DFT results

## Ca2CdTeO6 [R3]
DFT (LDA) results
formation energy: -2.3 eV/atom

## CaSrSb [I4/mmm]
LAK results
remark: doubtful: it includes the strain energy of another functional's geometry
formation energy: -0.8 eV/atom

## CuAsO4 [I-4]
DFT-PBEsol results
remark: doubtful: two programs disagree under PBEsol
formation energy: -0.8 eV/atom

## FeTaSe3 [P21/m]
DFT-r2SCAN results
remark: not the ground state; doubtful: it includes the strain energy of another functional's geometry
formation energy: -0.7 eV/atom